DFT results

Task: estimate the GGA-PBEsol result for RuInAgH6 (P312).
Answer: static dielectric constant κ 23

Task: estimate the SevenNet-l3i5 (machine-learned potential) result for L12 Pd3Fe (+4.5% biaxial strain parallel to (110)).
Answer: mean atomic volume 16 A^3/atom

Q: What does HISS+SOC give for HfNa2SeO6 (R-3)?
A: The mean atomic volume is 11 A^3/atom.

Q: What does HISS give for inverse Heusler CoFe2Si (+0.75% biaxial strain parallel to (001)) (remark: doubtful)?
A: The mean atomic volume is 12 A^3/atom.

Task: estimate the PET-OMat-S (machine-learned potential) result for TiNb2Al9 (Fmmm) (at 7.5 GPa).
Answer: mean atomic volume 15 A^3/atom

Task: estimate the GGA-PBEsol result for InAlAg2SeS3 (P1).
Answer: mean atomic volume 23 A^3/atom

Task: estimate the PET-MAD-S 1.6 (machine-learned potential) result for Sn3CdPb2Te6 (C2/m) (remark: without LO-TO splitting).
Answer: top zone-centre optical mode 112 cm⁻¹

Task: estimate the MACE-MPA-0 (machine-learned potential) result for TiTaSi (I4/mmm).
Answer: formation energy per atom -0.6 eV/atom

Q: What does HSE06 give for In2Sr3O6 (I4/mmm)?
A: The volumetric mass density is 5.635 g cm⁻³, the mean nearest-neighbour (NN) spacing is 2.182 Å, the length of lattice vector a is 4.118 Å, the lattice constant c is 20.45 Å and the mean distance between the indium site and the 5 closest atoms is 2.092 Å.

Task: estimate the PET-OMat-S (machine-learned potential) result for TiBi2PbO6 (R3).
Answer: mean atomic volume 16 A^3/atom

Task: estimate the HSE06 result for W8Al3B (P422).
Answer: calculated energy band gap 0.0 eV

Task: estimate the GGA-PBEsol result for Sr2OS (R-3m).
Answer: mean atomic volume 21 A^3/atom